{"formula": "bare α-Al2O3(0001)", "case": "P atom (bonded to 3 Cl, and to Al of the surface) of intact adsorbed PCl3, coverage 0.73 per nm²", "xc": "r2SCAN+rVV10", "remark": "at best metastable, as a reacted form is lower", "shortest P–Cl bond length [angstrom]": 2.01, "maximum bond distance r_max(P–Cl) [angstrom]": 2.02, "P–Al(surf) bond length [angstrom]": 2.50, "height h above the top non-H atom of the adsorbate-free slab [angstrom]": 2.7}